formula; symmetry; method; remark; result
Mg2NaRbP2; P4mm; r2SCAN+rVV10 shifted to the HSE06 gap; -; "computed blueshift of the absorption onset from the bandgap 0.09 eV; photon energy at which the direct absorption coefficient reaches 10 μm⁻¹ 2.97 eV; direct contribution to the absorption coefficient at 589 nm 1.7 per μm; ideal solar cell efficiency η (thickness L = 0.5 μm, direct absorption) 20.0 %"
MoLiS2; P-1; r2SCAN shifted to the HSE06 gap; -; "computed blueshift of the absorption onset from the bandgap 0.05 eV; photon energy at which the direct absorption coefficient reaches 10 μm⁻¹ 1.95 eV"
AuPdK5O2; P4/mmm; r2SCAN+rVV10 shifted to the HSE06 gap; -; "computed blueshift of the absorption onset from the bandgap 0.07 eV; photon energy at which the direct absorption coefficient reaches 10 μm⁻¹ 1.50 eV; direct contribution to the absorption coefficient at 589 nm 4.4 per μm; ideal solar cell efficiency η (thickness L = 0.5 μm, direct absorption) 29.7 %"
C30H22N6; P-1; r2SCAN+rVV10 shifted to the HSE06 gap; -; "computed blueshift of the absorption onset from the bandgap 0.00 eV; photon energy at which the direct absorption coefficient reaches 10 μm⁻¹ 1.68 eV; direct contribution to the absorption coefficient at 589 nm 0.00 per μm; ideal solar cell efficiency η (thickness L = 0.5 μm, direct absorption) 18.1 %"
NpLuO4; R-3m; r2SCAN shifted to the HSE06 gap; -; "computed blueshift of the absorption onset from the bandgap 0.36 eV; photon energy at which the direct absorption coefficient reaches 10 μm⁻¹ 3.09 eV; direct contribution to the absorption coefficient at 589 nm 0.00 per μm; ideal solar cell efficiency η (thickness L = 0.5 μm, direct absorption) 6.5 %"
Fr2NiI5; I4mm; r2SCAN+U+rVV10 shifted to the HSE06 gap; -; "computed blueshift of the absorption onset from the bandgap 0.12 eV; photon energy at which the direct absorption coefficient reaches 10 μm⁻¹ 0.73 eV; direct contribution to the absorption coefficient at 589 nm 8.7 per μm; ideal solar cell efficiency η (thickness L = 0.5 μm, direct absorption) 10.6 %"
SnNiCdO4; Imma; r2SCAN+U shifted to the HSE06 gap; -; "computed blueshift of the absorption onset from the bandgap 1.21 eV; photon energy at which the direct absorption coefficient reaches 10 μm⁻¹ 3.95 eV; direct contribution to the absorption coefficient at 589 nm 0.00 per μm; ideal solar cell efficiency η (thickness L = 0.5 μm, direct absorption) 3.3 %"
UTl4Se5; I4/m; r2SCAN shifted to the HSE06 gap + SOC; -; "computed blueshift of the absorption onset from the bandgap 0.01 eV; photon energy at which the direct absorption coefficient reaches 10 μm⁻¹ 1.45 eV; direct contribution to the absorption coefficient at 589 nm 16 per μm; ideal solar cell efficiency η (thickness L = 0.5 μm, direct absorption) 33.1 %"
PtTeIBr; P21/m; r2SCAN+rVV10 shifted to the HSE06 gap; -; "computed blueshift of the absorption onset from the bandgap 0.70 eV; photon energy at which the direct absorption coefficient reaches 10 μm⁻¹ 1.28 eV; direct contribution to the absorption coefficient at 589 nm 53 per μm; ideal solar cell efficiency η (thickness L = 0.5 μm, direct absorption) 5.8 %"
CrLiCs2I6; P-3m1; r2SCAN+U+rVV10 shifted to the HSE06 gap; -; "computed blueshift of the absorption onset from the bandgap 0.32 eV; photon energy at which the direct absorption coefficient reaches 10 μm⁻¹ 2.41 eV; direct contribution to the absorption coefficient at 589 nm 0.034 per μm; ideal solar cell efficiency η (thickness L = 0.5 μm, direct absorption) 14.9 %"
IrPr3O7; Cmcm; r2SCAN shifted to the HSE06 gap; 4f levels left out; "computed blueshift of the absorption onset from the bandgap 0.02 eV; photon energy at which the direct absorption coefficient reaches 10 μm⁻¹ 2.27 eV; direct contribution to the absorption coefficient at 589 nm 1.5 per μm; ideal solar cell efficiency η (thickness L = 0.5 μm, direct absorption) 29.9 %"
NdH2Br; R-3m; r2SCAN+rVV10 shifted to the HSE06 gap; 4f levels left out; "computed blueshift of the absorption onset from the bandgap 0.21 eV; photon energy at which the direct absorption coefficient reaches 10 μm⁻¹ 2.71 eV; direct contribution to the absorption coefficient at 589 nm 0.00 per μm; ideal solar cell efficiency η (thickness L = 0.5 μm, direct absorption) 7.9 %"
CrIn2Tl2Cl6; C2/m; r2SCAN+U+rVV10 shifted to the HSE06 gap; -; "computed blueshift of the absorption onset from the bandgap 0.05 eV; photon energy at which the direct absorption coefficient reaches 10 μm⁻¹ 3.87 eV; direct contribution to the absorption coefficient at 589 nm 0.00 per μm; ideal solar cell efficiency η (thickness L = 0.5 μm, direct absorption) 5.8 %"
TaLiN2; C2/c; r2SCAN shifted to the HSE06 gap; -; "computed blueshift of the absorption onset from the bandgap 0.91 eV; photon energy at which the direct absorption coefficient reaches 10 μm⁻¹ 2.91 eV; direct contribution to the absorption coefficient at 589 nm 0.11 per μm; ideal solar cell efficiency η (thickness L = 0.5 μm, direct absorption) 8.6 %"
PtRb2F8; C2/m; r2SCAN shifted to the HSE06 gap; -; "computed blueshift of the absorption onset from the bandgap 0.02 eV; photon energy at which the direct absorption coefficient reaches 10 μm⁻¹ 2.41 eV; direct contribution to the absorption coefficient at 589 nm 0.015 per μm; ideal solar cell efficiency η (thickness L = 0.5 μm, direct absorption) 10.4 %"
KAtF2; R-3m; r2SCAN shifted to the HSE06 gap + SOC; -; "computed blueshift of the absorption onset from the bandgap 0.65 eV; photon energy at which the direct absorption coefficient reaches 10 μm⁻¹ 6.20 eV; direct contribution to the absorption coefficient at 589 nm 0.55 per μm; ideal solar cell efficiency η (thickness L = 0.5 μm, direct absorption) 13.1 %"